First-principles data

compound	system	theory	r_min(Ti–Sb), charge state q = 0 [Å]	titanium displacement from the lattice site in the 0 charge state [Å]	r_min(Ti–Sb), charge state q = -1 [Å]	titanium displacement from the lattice site in the -1 charge state [Å]
indium antimonide-I	titanium incorporated on the indium sublattice	DD-RSH-CAM	2.75	0.13	2.79	0.07